DFT results

In2S3 (Imm2), +1% uniaxial strain along [100]; PBEsol+D3(BJ); computed smallest direct gap: 0.738 eV; vs experimental value: unstrained In2S3 (β, I41/amd): smallest direct gap 2.03 eV (300 K, optical)
BaAu2SnO2Se2 (C2); BEEF-vdW; computed smallest direct gap: 1.636 eV
ScPt2Zn3 (Cmmm); WC; density of states within about 0.4 eV of the Fermi level: 0.502 states/eV per atom
Pt3Zn (#187); r2SCAN; resistivity times mean free path, ρλ (in the basal plane): 5.641 10⁻¹⁶ Ω m²; resistivity times mean free path, ρλ (along c): 10.63 10⁻¹⁶ Ω m²
MoSTe (R3m), +2% biaxial strain in the (0001) plane, other dimensions held; HSE06+D3(BJ); computed band gap: 0.76 eV
Ti2PdTe3Se3 (#146), on the lattice of PdPt2Te3Se3; HSE06; computed band gap: 0.00 eV
RhNiAl2 (#8); HSE06 (remark: doubtful: it includes the strain energy of another functional's geometry); formation energy: -0.90 eV/atom
Cu2GaBS4 (#82); HSE06 (remark: without LO-TO splitting); highest zone-center phonon frequency: 637 cm-1
InTlS2 (I4/mcm); SCAN+rVV10 (remark: doubtful: it includes the strain energy of another functional's geometry); formation energy: -0.24 eV/atom
LaPtGe2Al (#107); OFR2; volume: 19.8 Å³/atom
AgCuHgGeTe4 (#82); LDA; volume: 29.2 Å³/atom
Ta5Co (#10); r2SCAN; volume: 16.8 Å³/atom
Cu2HgGeTe2SSe (#8); r2SCAN; volume: 25.0 Å³/atom
SrCaPCl (#156); PBEsol; long-wavelength refractive index (mean over directions): 2.183
TaVN (#157); MACE-MPA-0 (machine-learned potential); lowest optical phonon at the zone centre (negative if imaginary): 96.96 cm⁻¹
Ru6ZnSi (#123); r2SCAN; formation energy: 0.02 eV/atom
MgLa3Y2 (P4/mmm); r2SCAN (remark: doubtful: it relaxed to a cell whose proportions differ from the given one's by over 8%); lowest optical phonon at the zone centre (negative if imaginary): 47.70 cm⁻¹
CuC4N3 (#46); r2SCAN+D3(BJ) (remark: doubtful: it relaxed to a cell whose proportions differ from the given one's by over 8%); computed band gap: 2.80 eV
Ba2Sr4ZrO8 (#139); SOGGA; mean electronic relative permittivity: 3.826; long-wavelength refractive index (mean over directions): 1.956; birefringence (extraordinary less ordinary index): -0.002
Sr2SbSnP (#11); r2SCAN; lowest optical phonon at the zone centre (negative if imaginary): 46.89 cm⁻¹; mean lattice thermal conductivity at 300 K: 1.958 W/(m K); mean lattice thermal conductivity at 300 K with a single isotope of each element: 1.967 W/(m K)
HgZn4Te4S (#82); PBEsol; formation energy: -0.41 eV/atom
Ga7P2As2Sb3 (#119); PET-MAD-S 1.6 (machine-learned potential); lowest optical phonon at the zone centre (negative if imaginary): 43.63 cm⁻¹; mean lattice thermal conductivity at 300 K: 17.72 W/(m K); lattice thermal conductivity across the c axis at 300 K: 21.20 W/(m K); mean lattice thermal conductivity at 300 K with a single isotope of each element: 18.07 W/(m K)
elpasolite K2LiAlH6; PBEsol; mean electronic relative permittivity: 3.674; long-wavelength refractive index (mean over directions): 1.917; birefringence (extraordinary less ordinary index): 0.000
Mg5Au3 (Cmmm); r2SCAN; density: 8.087 g/cm³; mean distance to the nearest neighbour: 2.797 Å